Within r2SCAN, an In atom (bonded to 5 O; to 4 O without the defect; 2.11 Å from the defect) at an O vacancy (charge +2; the missing O was bonded to 3 In and 1 Zn; nearest metals In at 2.1 Å, In at 2.4 Å, In at 2.7 Å, Zn at 2.8 Å and Zn at 3.4 Å) in amorphous mixed oxide of indium, gallium and zinc in the atomic proportions 2:1:3 (remark: not checked against measurements; a learned potential made the glass; includes a lasting rearrangement of the glass; without the cell's charged background, about 0.2 eV higher per unit of positive charge; with the core hole its sign may differ) is found to have an In 1s binding energy shift in the initial-state approximation, relative to the In mean in the pristine film of 0.83 eV and an initial-state indium 1s core-electron binding energy minus that of the same atom without the defect of 0.09 eV.
Within r2SCAN, an In atom (bonded to 4 O; 3.94 Å from the defect) at an O vacancy with one H 3.2 Å away (charge -1; as H on metal; the missing O was bonded to 4 In; the metals nearest to the vacant site are In at 1.8 Å, In at 1.8 Å, In at 2.4 Å, In at 3.8 Å and In at 3.8 Å) in non-crystalline In-Ga oxide of metal composition In:Ga = 3:1 (remark: not checked against measurements; a learned potential made the glass; metals trap two of the electrons, and in HSE06 such forms are almost never as stable as charge +1; without the cell's charged background, about 0.2 eV higher per unit of positive charge; with the core hole its sign may differ) is found to have an In 1s binding energy shift in the initial-state approximation, relative to the In mean in the pristine film of 0.38 eV and an initial-state indium 1s core-electron binding energy minus that of the same atom without the defect of 0.18 eV.
An In atom (bonded to 6 O; 3.91 Å from the defect) at an O vacancy with one H 3.3 Å away (charge -1; as H on metal; the missing O was bonded to 3 In and 1 Zn; the metals nearest to the vacant site are In at 1.8 Å, In at 1.9 Å, In at 2.0 Å, In at 3.4 Å and In at 3.5 Å) in non-crystalline In-Zn oxide of metal composition In:Zn = 2:1 was studied in r2SCAN (remark: not checked against measurements; a learned potential made the glass; metals trap two of the electrons, and in HSE06 such forms are almost never as stable as charge +1; without the cell's charged background, about 0.2 eV higher per unit of positive charge; with the core hole its sign may differ), where its In 1s binding energy shift in the initial-state approximation, relative to the In mean in the pristine film equals -0.24 eV and its initial-state indium 1s core-electron binding energy minus that of the same atom without the defect equals -0.05 eV.
An In atom (with a share of the trapped electrons; neighbours O at 2.17, 2.18, 2.19 and 2.20 Å; nearest metal Ga at 2.63 Å; 1.56 Å from the defect) at an O vacancy (charge 0; the missing O was bonded to 1 In, 2 Ga and 1 Zn; nearest metals In at 1.6 Å, Ga at 1.7 Å, Ga at 2.3 Å, Zn at 2.8 Å and Ga at 3.4 Å) in amorphous mixed oxide of indium, gallium and zinc in the atomic proportions 2:3:1 was studied in r2SCAN (remark: not checked against measurements; a learned potential made the glass; with the core hole its sign may differ), where its In 1s binding energy shift in the initial-state approximation, relative to the In mean in the pristine film equals 0.01 eV and its initial-state indium 1s core-electron binding energy minus that of the same atom without the defect equals 0.25 eV.
Within r2SCAN, an In atom (with a share of the trapped electrons; neighbours O at 2.08, 2.12, 2.18, 2.54 and 2.60 Å; nearest metal Ga at 3.01 Å; 1.94 Å from the defect) at an O vacancy (charge 0; the missing O was bonded to 1 In and 2 Ga; nearest metals Ga at 1.3 Å, In at 1.9 Å, Ga at 2.0 Å, Zn at 3.3 Å and Ga at 3.4 Å) in amorphous In-Ga-Zn oxide (In:Ga:Zn = 1:4:1) (remark: not checked against measurements; a learned potential made the glass; with the core hole its sign may differ) is found to have an In 1s binding energy shift in the initial-state approximation, relative to the In mean in the pristine film of 0.37 eV and an initial-state indium 1s core-electron binding energy minus that of the same atom without the defect of 0.22 eV.
Within r2SCAN, an In atom (bonded to 6 O; 2.43 Å from the defect) at interstitial H (charge +1; as a hydroxyl; nearest metals In at 2.4 Å, In at 2.4 Å, In at 2.7 Å, Ga at 2.7 Å and Ga at 2.9 Å) in non-crystalline In-Ga oxide of metal composition In:Ga = 2:1 (remark: not checked against measurements; a learned potential made the glass; without the cell's charged background, about 0.2 eV higher per unit of positive charge; with the core hole its sign may differ) is found to have an In 1s binding energy shift in the initial-state approximation, relative to the In mean in the pristine film of 0.32 eV and an initial-state indium 1s core-electron binding energy minus that of the same atom without the defect of 0.17 eV.
Within r2SCAN, an In atom (bonded to 4 O and 1 H; to 5 O without the defect; 1.88 Å from the defect) at an O vacancy holding one H (charge -1; as H on metal; the missing O was bonded to 2 In and 1 Ga; nearest metals Ga at 1.6 Å, In at 1.7 Å, In at 2.4 Å, Zn at 3.3 Å and Zn at 3.7 Å) in amorphous mixed oxide of indium, gallium and zinc in the atomic proportions 5:1:6 (remark: not checked against measurements; a learned potential made the glass; it may ionize in a larger cell; metals trap two of the electrons, and in HSE06 such forms are almost never as stable as charge +1; without the cell's charged background, about 0.2 eV higher per unit of positive charge; with the core hole its sign may differ) is found to have an In 1s binding energy shift in the initial-state approximation, relative to the In mean in the pristine film of 0.15 eV and an initial-state indium 1s core-electron binding energy minus that of the same atom without the defect of 0.11 eV.
Within r2SCAN, an In atom (bonded to 7 O; to 6 O without the defect; 2.98 Å from the defect) at an O vacancy with one H 2.1 Å away (charge -1; as H on metal; the missing O was bonded to 2 Ga and 1 Zn; the metals nearest to the vacant site are Ga at 1.6 Å, Zn at 1.9 Å, Ga at 1.9 Å, Ga at 2.7 Å and Zn at 3.4 Å) in amorphous mixed oxide of indium, gallium and zinc in the atomic proportions 2:1:1 (remark: not checked against measurements; a learned potential made the glass; it may ionize in a larger cell; metals trap two of the electrons, and in HSE06 such forms are almost never as stable as charge +1; without the cell's charged background, about 0.2 eV higher per unit of positive charge; with the core hole its sign may differ) is found to have an In 1s binding energy shift in the initial-state approximation, relative to the In mean in the pristine film of 0.14 eV and an initial-state indium 1s core-electron binding energy minus that of the same atom without the defect of 0.44 eV.
An In atom (bonded to 6 O; 3.83 Å from the defect) at interstitial H (charge -1; as H on metal; nearest metals Ga at 1.5 Å, In at 2.3 Å, Ga at 3.4 Å, Ga at 3.7 Å and Zn at 3.8 Å) in amorphous mixed oxide of indium, gallium and zinc in the atomic proportions 3:2:1 was studied in r2SCAN (remark: not checked against measurements; a learned potential made the glass; usually not the lowest form at this charge; includes a lasting rearrangement of the glass; without the cell's charged background, about 0.2 eV higher per unit of positive charge; with the core hole its sign may differ), where its In 1s binding energy shift in the initial-state approximation, relative to the In mean in the pristine film equals -0.09 eV and its initial-state indium 1s core-electron binding energy minus that of the same atom without the defect equals -0.49 eV.
Within r2SCAN, an In atom (bonded to 4 O; to 5 O without the defect; 2.61 Å from the defect) at an O vacancy (charge 0; the missing O was bonded to 2 In and 1 Ga; nearest metals In at 1.7 Å, Ga at 1.8 Å, In at 2.6 Å, Zn at 3.7 Å and Ga at 3.8 Å) in amorphous In-Ga-Zn oxide (In:Ga:Zn = 10:1:1) (remark: not checked against measurements; a learned potential made the glass; with the core hole its sign may differ) is found to have an In 1s binding energy shift in the initial-state approximation, relative to the In mean in the pristine film of 0.41 eV and an initial-state indium 1s core-electron binding energy minus that of the same atom without the defect of 0.33 eV.
Within r2SCAN, an In atom (bonded to 5 O; 3.48 Å from the defect) at an O vacancy (charge +2; the missing O was bonded to 2 In and 1 Ga; nearest metals Ga at 2.2 Å, In at 2.3 Å, In at 2.4 Å, Zn at 3.0 Å and In at 3.0 Å) in amorphous In-Ga-Zn oxide (In:Ga:Zn = 4:1:1) (remark: not checked against measurements; a learned potential made the glass; includes a lasting rearrangement of the glass; without the cell's charged background, about 0.2 eV higher per unit of positive charge; with the core hole its sign may differ) is found to have an In 1s binding energy shift in the initial-state approximation, relative to the In mean in the pristine film of 0.03 eV and an initial-state indium 1s core-electron binding energy minus that of the same atom without the defect of -0.04 eV.
Within r2SCAN, an In atom (bonded to 5 O; 2.66 Å from the defect) at interstitial H (charge +1; as a hydroxyl; nearest metals Ga at 2.4 Å, In at 2.6 Å, In at 2.6 Å, In at 2.7 Å and In at 2.9 Å) in amorphous In-Ga oxide (In:Ga = 1:1) (remark: not checked against measurements; a learned potential made the glass; without the cell's charged background, about 0.2 eV higher per unit of positive charge; with the core hole its sign may differ) is found to have an In 1s binding energy shift in the initial-state approximation, relative to the In mean in the pristine film of 0.10 eV and an initial-state indium 1s core-electron binding energy minus that of the same atom without the defect of 0.31 eV.
An In atom (bonded to 5 O; 2.76 Å from the defect) at interstitial H (charge -1; as H on metal; nearest metals In at 1.9 Å, In at 2.8 Å, In at 2.8 Å, In at 3.1 Å and In at 3.5 Å) in In2O3 with an amorphous structure was studied in r2SCAN (remark: not checked against measurements; a learned potential made the glass; usually not the lowest form at this charge; without the cell's charged background, about 0.2 eV higher per unit of positive charge; with the core hole its sign may differ), where its In 1s binding energy shift in the initial-state approximation, relative to the In mean in the pristine film equals -0.45 eV and its initial-state indium 1s core-electron binding energy minus that of the same atom without the defect equals -0.06 eV.
Within r2SCAN, an In atom (bonded to 6 O; 3.85 Å from the defect) at an O vacancy holding one H (charge +1; as H on metal; the missing O was bonded to 1 In and 2 Zn; nearest metals Zn at 1.8 Å, In at 2.1 Å, Zn at 2.4 Å, Zn at 3.4 Å and Zn at 3.5 Å) in non-crystalline In-Zn oxide of metal composition In:Zn = 1:1 (remark: not checked against measurements; a learned potential made the glass; the structure isn't a minimum in HSE06; without the cell's charged background, about 0.2 eV higher per unit of positive charge; with the core hole its sign may differ) is found to have an In 1s binding energy shift in the initial-state approximation, relative to the In mean in the pristine film of 0.05 eV and an initial-state indium 1s core-electron binding energy minus that of the same atom without the defect of 0.04 eV.
Within r2SCAN, an In atom (bonded to 5 O; 2.57 Å from the defect) at interstitial H (charge -1; as a hydroxyl; nearest metals Ga at 2.5 Å, In at 2.6 Å, In at 2.7 Å, Zn at 2.8 Å and In at 2.8 Å) in amorphous mixed oxide of indium, gallium and zinc in the atomic proportions 3:1:1 (remark: not checked against measurements; a learned potential made the glass; it may ionize in a larger cell; metals trap two of the electrons, and in HSE06 such forms are almost never as stable as charge +1; without the cell's charged background, about 0.2 eV higher per unit of positive charge; with the core hole its sign may differ) is found to have an In 1s binding energy shift in the initial-state approximation, relative to the In mean in the pristine film of 0.36 eV and an initial-state indium 1s core-electron binding energy minus that of the same atom without the defect of -0.02 eV.
An In atom (bonded to 6 O; 3.25 Å from the defect) at an O vacancy (charge +2; the missing O was bonded to 2 In and 2 Zn; nearest metals Zn at 2.2 Å, Zn at 2.7 Å, In at 2.8 Å, In at 3.0 Å and Zn at 3.1 Å) in non-crystalline In-Zn oxide of metal composition In:Zn = 1:2 was studied in r2SCAN (remark: not checked against measurements; a learned potential made the glass; without the cell's charged background, about 0.2 eV higher per unit of positive charge; with the core hole its sign may differ), where its In 1s binding energy shift in the initial-state approximation, relative to the In mean in the pristine film equals 0.02 eV and its initial-state indium 1s core-electron binding energy minus that of the same atom without the defect equals 0.29 eV.
Within r2SCAN, an In atom (bonded to 5 O; 3.22 Å from the defect) at an O vacancy with one H 3.6 Å away (charge -1; as H on metal; the missing O was bonded to 2 In and 1 Ga; the metals nearest to the vacant site are Zn at 1.5 Å, In at 1.9 Å, Zn at 2.1 Å, Zn at 2.6 Å and Ga at 3.0 Å) in melt-quenched amorphous InGaZnO4 (quench rate 270 K/ps) (remark: not checked against measurements; a learned potential made the glass; metals trap two of the electrons, and in HSE06 such forms are almost never as stable as charge +1; includes a lasting rearrangement of the glass; without the cell's charged background, about 0.2 eV higher per unit of positive charge; with the core hole its sign may differ) is found to have an In 1s binding energy shift in the initial-state approximation, relative to the In mean in the pristine film of -0.04 eV and an initial-state indium 1s core-electron binding energy minus that of the same atom without the defect of -0.20 eV.
Within r2SCAN, an In atom (bonded to 6 O; 3.92 Å from the defect) at an O vacancy (charge 0; the missing O was bonded to 2 In and 2 Zn; nearest metals In at 1.6 Å, Zn at 1.9 Å, In at 2.2 Å, Zn at 2.7 Å and In at 3.8 Å) in non-crystalline In-Zn oxide of metal composition In:Zn = 5:1 (remark: not checked against measurements; a learned potential made the glass; it may ionize in a larger cell; with the core hole its sign may differ) is found to have an In 1s binding energy shift in the initial-state approximation, relative to the In mean in the pristine film of -0.57 eV and an initial-state indium 1s core-electron binding energy minus that of the same atom without the defect of 0.16 eV.
An In atom (bonded to 4 O; 3.53 Å from the defect) at an O vacancy holding one H (charge +1; as H on metal; the missing O was bonded to 1 In, 1 Ga and 2 Zn; nearest metals Ga at 1.8 Å, Zn at 2.0 Å, In at 2.5 Å, Zn at 2.6 Å and Ga at 3.2 Å) in amorphous mixed oxide of indium, gallium and zinc in the atomic proportions 1:1:4 was studied in r2SCAN (remark: not checked against measurements; a learned potential made the glass; without the cell's charged background, about 0.2 eV higher per unit of positive charge; with the core hole its sign may differ), where its In 1s binding energy shift in the initial-state approximation, relative to the In mean in the pristine film equals 0.63 eV and its initial-state indium 1s core-electron binding energy minus that of the same atom without the defect equals 0.10 eV.
An In atom (bonded to 6 O; 3.82 Å from the defect) at an O vacancy holding one H (charge -1; as H on metal; the missing O was bonded to 1 In and 2 Ga; nearest metals Ga at 1.7 Å, In at 1.9 Å, Ga at 2.1 Å, Ga at 3.1 Å and Ga at 3.6 Å) in non-crystalline In-Ga oxide of metal composition In:Ga = 1:5 was studied in r2SCAN (remark: not checked against measurements; a learned potential made the glass; metals trap two of the electrons, and in HSE06 such forms are almost never as stable as charge +1; without the cell's charged background, about 0.2 eV higher per unit of positive charge; with the core hole its sign may differ), where its In 1s binding energy shift in the initial-state approximation, relative to the In mean in the pristine film equals -0.21 eV and its initial-state indium 1s core-electron binding energy minus that of the same atom without the defect equals -0.47 eV.
An In atom (bonded to 6 O; to 5 O without the defect; 2.96 Å from the defect) at interstitial H (charge -1; as a hydroxyl; nearest metals In at 2.5 Å, In at 2.5 Å, Ga at 2.5 Å, Ga at 2.6 Å and In at 2.6 Å) in amorphous In-Ga oxide (In:Ga = 1:2) was studied in r2SCAN (remark: not checked against measurements; a learned potential made the glass; metals trap two of the electrons, and in HSE06 such forms are almost never as stable as charge +1; without the cell's charged background, about 0.2 eV higher per unit of positive charge; with the core hole its sign may differ), where its In 1s binding energy shift in the initial-state approximation, relative to the In mean in the pristine film equals 0.36 eV and its initial-state indium 1s core-electron binding energy minus that of the same atom without the defect equals 0.05 eV.